crystal, symmetry, system, theory, computed VBM–CBM gap [eV]
YAgSi, Pnma, "(001) surface, 11.9 Å film", WC, 0.0
Y3C2, #164, "(11-20) surface plane, t_film = 3.6 Å", hybrid DFT (HSE06), 0.0
AgPbSeF, P4/nmm, "(101) surface, 11.2 Å film", HISS, 2.1
EuAu2Ge2, #139, -, HISS, 0.0